Y3TiO6 (yttrium titanium oxide) (space group P1) by r2SCAN+U → total magnetic moment per atom 0.00 μB/atom
ZnRu2O4 (space group P41212) by DFT (r2SCAN) → total magnetic moment per atom 0.29 μB/atom
Mg4Sc3Ti5S16 (magnesium scandium titanium sulfide) (space group R-3m) by DFT (r2SCAN) (remark: the magnetic order is undecided) → total magnetic moment per atom 0.18 μB/atom
Ba3Y2P4 (space group I4/mmm) by DFT (r2SCAN) → total magnetic moment per atom 0.00 μB/atom